Crystal; Theory; Remark; 0 K thermochemical limit for the reaction [eV]
gas-phase dissociative electron attachment e⁻ + SnCp(OH) → SnCp⁻ (rearranged) + OH; B2GP-PLYP-D3(BJ)//ωB97X-D3(BJ); not checked against measurements; 3.23
gas-phase dissociative ionization e⁻ + TiCp(OMe)3 → TiCp(OMe)2⁺ + OCH3 + 2 e⁻; ωB97M-V//ωB97X-D3(BJ); not checked against measurements; 9.87